DFT results

| Compound | Space group | Case | Theory | Remark | ²⁹Si A-tensor principal component of least magnitude [MHz] | Median-magnitude eigenvalue of A(²⁹Si) [MHz] | ²⁹Si HF tensor principal value Aii (largest in magnitude) [MHz] |
|---|---|---|---|---|---|---|---|
| HfSiO4 | I41/amd | Cu on Hf's site, charge -1, spin 1, about C2v symmetry, nucleus: Si with 4 O at 1.61 to 1.63 Å, 2.67 Å from the atom with the most spin | hybrid DFT (HSE06) | the isotropic part lacks core polarization | 9.90 | 9.97 | 11.9 |
| 4H-SiC | P63mc | C on Si's site next to Ga on Si's site, 4H polytype, charge 0, spin 1/2, on the hexagonal site of Si and the quasi-cubic site of Si, about Cs symmetry, nucleus: Si with 4 C at 1.87 to 1.93 Å, 1.93 Å from the atom with the most spin, mean of 2 alike | hybrid DFT (HSE06) | the isotropic part lacks core polarization | 23.8 | 26.6 | 28.2 |
| diamond cubic elemental silicon | - | pair made of interstitial N and a substitutional Bi dopant (N(i)–Bi(Si)), charge +1, spin 1/2, about Cs symmetry, nucleus: Si with 4 Si at 2.34 to 2.36 Å, 5.73 Å from the atom with the most spin, mean of 2 alike | hybrid DFT (HSE06) | sensitive to the k-mesh; the isotropic part lacks core polarization | -7.80 | -8.10 | -11.2 |
| beta-Si3N4 | P63/m | C on N's site next to Si on N's site, charge +1, spin 1/2, on the N site with 3 Si at a mean 1.73 Å and the N site with 3 Si at a mean 1.73 Å, about C1 symmetry, nucleus: Si with 1 C at 1.88 Å and 3 Si at 2.21 to 2.32 Å, part of the defect and with the most spin | hybrid DFT (HSE06) | this charge is never the stable one; the isotropic part lacks core polarization | 73.2 | 75.2 | -91.6 |
| disilicon dinitride oxide | Cmc21, orthorhombic | Ni incorporated on the Si sublattice (Ni(Si)), charge -2, spin 1, about C1 symmetry, nucleus: Si with 1 O at 1.64 Å and 3 N at 1.65 to 1.76 Å, 3.16 Å from the atom with the most spin | hybrid DFT (HSE06) | the isotropic part lacks core polarization | 1.75 | 1.86 | 2.85 |
| zinc-blende SiGe | F-43m | interstitial vanadium (V, which isn't a vacancy), an ordered alloy, charge 0, spin 1/2, about C3v symmetry, nucleus: Si with 4 Ge at 2.39 to 2.48 Å and 1 V at 2.43 Å, 2.43 Å from the atom with the most spin, mean of 3 alike | hybrid DFT (HSE06) | the ground state is unsure; the isotropic part lacks core polarization | 73.8 | 74.8 | 79.5 |
| low quartz (silicon(IV) oxide) | - | pair made of Sn incorporated on the Si sublattice and Hf incorporated on the Si sublattice (Sn(Si)–Hf(Si)), charge +1, spin 1/2, about C1 symmetry, nucleus: Si with 4 O at 1.60 to 1.62 Å, 4.67 Å from the atom with the most spin | hybrid DFT (HSE06) | the isotropic part lacks core polarization | 0.38 | 0.73 | 0.75 |